First-principles data

Crystal; System; Method; Remark; Result
an isolated pair of neutral Zr and Sb atoms; lowest electronic state found, spin-unrestricted; scalar-relativistic r2SCAN; -; "number of spin-up minus spin-down electrons with the atoms 1.5 Å apart 3; number of spin-up minus spin-down electrons with the atoms 1.6 Å apart 3; number of spin-up minus spin-down electrons with the atoms 1.8 Å apart 3; number of spin-up minus spin-down electrons with the atoms 2 Å apart 1; number of spin-up minus spin-down electrons with the atoms 2.2 Å apart 1; number of spin-up minus spin-down electrons with the atoms 2.4 Å apart 1"
AlN(0001) with 3/4 ML of F (1 ML = one per top-layer Al atom); "surface Al atom (bonded to F and 3 N; 1.7 Å below the adsorbate-free surface's top heavy atom; one of 3 alike) beside reacted AlCl3 (split into AlCl2 (on Al and F) and Cl (on Al)), coverage 1.00 per nm²"; HSE06 ΔSCF on r2SCAN+rVV10 geometries; "its lab check passed, but had no case like this; the slab has an unscreened polarization field; the slab's own field lowers the top's lines by roughly 0.55 eV against the substrate's; other products may be lower"; ΔBE(Al 2p3/2) vs. the substrate peak -0.36 eV
1,3-dimethylimidazol-2-ylidene adsorbed on Ru(0001), with a quarter layer of O in hcp hollows (2×2); coverage 0.99 per nm², intact; r2SCAN+rVV10 in VASP; "not checked against measurements; a bond of the surface opens"; adsorption energy, negative when adsorption is favourable -2.83 eV
adsorbed CF2 on the Si0.5Ge0.5(100)-2×1 surface with singly Cl-terminated dimers (one Cl per dimer atom); coverage 0.82 per nm², intact; rev-vdW-DF2//r2SCAN+rVV10; "not checked against measurements; one random arrangement of the alloy; at best metastable, as a reacted form is lower in r2SCAN+rVV10"; adsorption energy, negative when adsorption is favourable -0.11 eV